First-principles data

At the r2SCAN meta-GGA level, Li2PdAl (F-43m) shows a density of 4.38 g/cm³, an energy above competing phases of 11 meV/atom, a cohesive energy of 3.23 eV/atom and a states at Fermi level of 0.35 per eV per atom.

According to r²SCAN+rVV10, NH4PbCl3 (#33) (NSP calculation) has a density of 3.75 g/cm³ and a cohesive energy of 3.30 eV/atom.

At the r²SCANh level, Au8Sc7VS16 (#12) shows a density of 5.70 g/cm³ and an energy above competing phases of 24 meV/atom.

At the r2SCAN meta-GGA level, Mn2Fe (#139) shows a density of 7.06 g/cm³, an energy above competing phases of 50 meV/atom, a cohesive energy of 3.66 eV/atom and a states at Fermi level of 0.72 per eV per atom.

At the DFT (PBEsol) level, SnGe3 (P-4m2) shows a density of 5.44 g/cm³, an energy above competing phases of 49 meV/atom and a states at Fermi level of 0.06 per eV per atom.

According to r2SCAN meta-GGA, Zn2V2O7 (#227) has a density of 5.08 g/cm³, an energy above competing phases of 209 meV/atom and a cohesive energy of 4.96 eV/atom.

According to r2SCAN meta-GGA, Pt8Cu (I4/mmm) has a density of 20.09 g/cm³, an energy above competing phases of 15 meV/atom, a cohesive energy of 5.52 eV/atom and a states at Fermi level of 1.08 per eV per atom.

At the r²SCAN+rVV10 level, AgMgGaTe3 (#9) shows a density of 5.18 g/cm³, an energy above competing phases of 24 meV/atom and a cohesive energy of 3.11 eV/atom.

According to r2SCAN meta-GGA, Ta5Ga2Si (#140) has a density of 13.62 g/cm³, an energy above competing phases of 33 meV/atom, a cohesive energy of 6.70 eV/atom and a states at Fermi level of 0.40 per eV per atom.

According to DFT-LDA, Zr6O2N (Pnnm) has a density of 7.18 g/cm³, an energy above competing phases of 29 meV/atom and a states at Fermi level of 0.58 per eV per atom.

According to optB86b-vdW, ZrNF (P21/m) has a density of 5.40 g/cm³ and an energy above competing phases of 21 meV/atom.

According to r²SCAN+rVV10, Y5GeTe5 (#12) has a density of 5.67 g/cm³, an energy above competing phases of -4 meV/atom, a cohesive energy of 5.07 eV/atom and a states at Fermi level of 0.22 per eV per atom.